First-principles data

PBEsol on HSE06 geometries predicts that an N dangling bond (backed by two Si) with O in place of the N (charge 0; 0.6 Å into the amorphous Si3N4 from the interface; nearest its centre are O at 0.0 Å, Si at 1.6 Å and Si at 1.6 Å) in a stack of Si3N4/Si(001) interface (remark: atoms' shifts narrowly missed their lab check; one small model of the interface) has an initial-state Si 2p XPS shift produced by the defect at a single atomic site 3.6 Å from its center of 0.06 eV. optB88-vdW//rev-vdW-DF2 predicts that Mo(110) with adsorbed MoO2 (remark: the same calculation in rev-vdW-DF2 missed its lab check; some starts fell apart, so it may be short-lived) has an Ead (negative = bound) of -6.28 eV and an E_form (ref. Mo(s), H2O(g), H2(g)) of -2.31 eV. transition-state theory on r2SCAN-D4//PBE0-D3(BJ) gives the gas-phase reaction InCl2(OtBu) → InCl2(OH) + Me2C=CH2 (remark: not checked against measurements) a log10 of the high-pressure-limit unimolecular rate constant k∞ in s⁻¹ at 200 °C of -8.8, a log10 of the high-pressure-limit unimolecular rate constant k∞ in s⁻¹ at 300 °C of -4.7 and a log10 of the high-pressure-limit unimolecular rate constant k∞ in s⁻¹ at 400 °C of -1.9. r2SCAN with semicore states gives a Ga atom (bonded to 4 O at 1.80 to 1.93 Å) in amorphous oxide with a metal composition of In:Ga:Zn = 2:2:1 (defect-free, quenched sample 1) (remark: such values missed their lab check; a learned potential made the glass) a NQCC C_Q for Ga-71 of 26.1 MHz.